Computed values

Formula  System  Functional  Remark  Magnetic moment of the Ni impurity [μB]
Ni at the Σ3(111)[1-10] symmetric tilt CTB of fcc Rh  taking the place of rhodium atoms, 3.2 solute atoms per square nanometre  LDA  the functionals differ on the solute's moment  0.00